According to HSE06, the (11-20) surface of Y4CuZn2Ga (R-3m) (7.4 Å film) (remark: doubtful: it includes the strain energy of another functional's geometry) has an E_surf of 1.11 J/m².

At the r2SCAN level, the (11-20) surface of Cs4ZnAs2 (R-3m) (6.2 Å film) shows an E_surf of 0.18 J/m².

According to PET-OMat-S (machine-learned potential), a (010)-oriented surface of Sc₃GeTe₂ (C2/c) (6.0 Å film) has an E_surf of 1.23 J/m².

According to PBEsol, a (101)-oriented surface of PdAgSn₄ (P4/mmm) (3.8 Å film) has an E_surf of 0.59 J/m².

According to TM, a (100)-oriented surface of FeIr₂Rh (I4/mmm) (7.6 Å film) (remark: doubtful: it includes the strain energy of another functional's geometry) has an E_surf of 3.30 J/m².

According to WC, a (110)-oriented surface of BaY₄In₅ (P4/mmm) (10.7 Å film) (remark: doubtful: it includes the strain energy of another functional's geometry) has an E_surf of 0.94 J/m².

According to r2SCAN+rVV10, a (100)-oriented surface of Ta₄Cr (I4/m) (3.6 Å film) has an E_surf of 2.87 J/m².

At the r2SCAN level, a (010)-oriented surface of VPd₁₁ (Cmmm) (17.4 Å film) shows an E_surf of 1.68 J/m².

According to PET-OMat-S+D3(BJ) (machine-learned potential), a (100)-oriented surface of CdHg₄S₂Se₃ (Imm2) (8.5 Å film) has an E_surf of 0.33 J/m².

According to LDA, the (110) surface of In3Ga2Te5 (I4/mmm) (9.1 Å film) (remark: doubtful: it includes the strain energy of another functional's geometry) has an E_surf of 0.38 J/m².

According to MACE-MPA-0 (machine-learned potential), a (100)-oriented surface of Fe₄Ni₅ (I4/mmm) (3.8 Å film) has an E_surf of 2.38 J/m².

At the PBEsol level, a (110)-oriented surface of K₂HgTe₂ (C2/m) (14.6 Å film) shows an E_surf of 0.18 J/m².

According to PET-OMat-S (machine-learned potential), the (010) surface of NiGeP3 (Cc) (21.1 Å film) has an E_surf of 0.72 J/m².

According to PBEsol, the (001) surface of MnTe2 (Pa-3) (12.6 Å film) has an E_surf of 0.62 J/m².

At the PET-OMAD-S (machine-learned potential) level, a (010)-oriented surface of HfPdSi₂ (Pmc2₁) (7.0 Å film) shows an E_surf of 2.55 J/m².

At the PET-OMat-S (machine-learned potential) level, a (001)-oriented surface of YAgSe₂ (P2₁2₁2₁) (13.6 Å film) shows an E_surf of 0.38 J/m².

According to r2SCAN, a (010)-oriented surface of Ag₅Cu₄ (Fmm2) (17.6 Å film) has an E_surf of 1.08 J/m².

At the r2SCAN level, a (110)-oriented surface of Rb₃TaSe₂Po₂ (Fmm2) (17.0 Å film) shows an E_surf of 0.17 J/m².

According to PBEsol, the (010) surface of In3Se2S2 (C2/m) (9.6 Å film) has an E_surf of 0.45 J/m².

According to LDA, a (100)-oriented surface of Ba₄PBiO (I4mm) (10.2 Å film) (remark: doubtful: it includes the strain energy of another functional's geometry) has an E_surf of 0.63 J/m².

At the EAM (force field) level, a (001)-oriented surface of NiAu₈ (I4/mmm) (6.0 Å film) shows an E_surf of 1.06 J/m².

According to r2SCAN+rVV10, a (110)-oriented surface of MgNi₂Ga (P4/mmm) (4.1 Å film) has an E_surf of 1.50 J/m².

According to LDA, a (100)-oriented surface of MgSnP (P4/nmm) (13.1 Å film) (remark: doubtful: it includes the strain energy of another functional's geometry) has an E_surf of 0.57 J/m².

According to r2SCAN+rVV10, the (100) surface of Ba3GeO (Pnma) (7.5 Å film) has an E_surf of 0.52 J/m².